{"formula": "BiThTe", "sg": "Cmcm, orthorhombic", "xc": "r²SCAN+rVV10", "volume [Å³/atom]": 33}